DFT results

amorphous Si78Al22 oxynitride with 62% N | r2SCAN+rVV10 (remark: a learned potential made the glass) | ρ 2.919 g/cm3 | Young's modulus 184.942 GPa | mean coordination of the cations 4.045 | mean bond distance 1.742 Å | formation energy per atom -1.740 eV per atom
amorphous (ZnO)0.793(In2O3)0.115(Ga2O3)0.034(SiO2)0.057 | r2SCAN+rVV10 (remark: a learned potential made the glass) | ρ 5.65 g/cm3
amorphous Si0.51Al0.39Zr0.1O0.921N0.589 | r2SCAN+rVV10 (remark: a learned potential made the glass) | ρ 3.220 g/cm3 | Young's modulus 151.771 GPa | mean coordination of the cations 4.331 | mean bond distance 1.815 Å | formation energy per atom -2.300 eV per atom
amorphous ZnO–In2O3 (77.3 mol% ZnO, 22.7 mol% In2O3) | r2SCAN+rVV10 (remark: a learned potential made the glass) | ρ 6.09 g/cm3
amorphous (Ta2O5)0.471(SiO2)0.441(TeO2)0.088 | r2SCAN+rVV10 (remark: a learned potential made the glass) | ρ 5.870 g/cm3 | Young's modulus 80.074 GPa | mean coordination of the cations 4.978 | mean bond distance 1.866 Å | formation energy per atom -2.881 eV per atom
amorphous Sb23Se51S26 | r2SCAN+rVV10 (remark: a learned potential made the glass) | ρ 4.29 g/cm3
amorphous Ge40Te39S21 (at.%) | r2SCAN+rVV10 (remark: a learned potential made the glass) | ρ 4.739 g/cm3 | Young's modulus 25.338 GPa | average coordination number 2.810 | mean bond distance 2.527 Å | formation energy per atom -0.045 eV per atom
amorphous Si27Se73 (at.%) | r2SCAN+rVV10 (remark: a learned potential made the glass) | ρ 3.401 g/cm3 | Young's modulus 10.558 GPa | average coordination number 2.543 | mean bond distance 2.300 Å | formation energy per atom -0.320 eV per atom
amorphous (Ta2O5)0.71(Sc2O3)0.29 | r2SCAN+rVV10 (remark: a learned potential made the glass) | ρ 6.908 g/cm3 | Young's modulus 101.170 GPa | mean coordination of the cations 5.823 | mean bond distance 2.017 Å | formation energy per atom -3.218 eV per atom
amorphous (Al2O3)0.569(HfO2)0.374(Nb2O5)0.057 | r2SCAN+rVV10 (remark: a learned potential made the glass) | ρ 5.21 g/cm3
amorphous (Al2O3)0.657(B2O3)0.2(Li2O)0.048(SiO2)0.095 | r2SCAN+rVV10 (remark: a learned potential made the glass) | ρ 2.841 g/cm3 | Young's modulus 121.237 GPa | mean coordination of the cations 4.196 | mean bond distance 1.738 Å | formation energy per atom -3.011 eV per atom
amorphous (In2O3)0.389(SnO2)0.361(SiO2)0.25 | r2SCAN+rVV10 (remark: a learned potential made the glass) | ρ 6.01 g/cm3
amorphous Hf57Al31Si6Ti6 oxide | r2SCAN+rVV10 (remark: a learned potential made the glass) | ρ 7.15 g/cm3
amorphous (ZnO)0.74(GeO2)0.26 | r2SCAN+rVV10 (remark: a learned potential made the glass) | ρ 5.17 g/cm3
amorphous (SiO2)0.8(P2O5)0.114(Al2O3)0.029(GeO2)0.057 | r2SCAN+rVV10 (remark: a learned potential made the glass) | ρ 2.371 g/cm3 | Young's modulus 62.214 GPa | mean coordination of the cations 4.010 | mean bond distance 1.617 Å | formation energy per atom -2.764 eV per atom
amorphous Ta89Y11 oxide | r2SCAN+rVV10 (remark: a learned potential made the glass) | ρ 7.34 g/cm3